Calculated properties

r²SCAN+rVV10 run on Ta5Ge2As (I4/mcm) finished: total magnetic moment per atom = 0.00 μB per atom
OFR2 run on Cu2Ni5Nb (I4/mmm, tetragonal) finished: total magnetic moment per atom = 0.00 μB per atom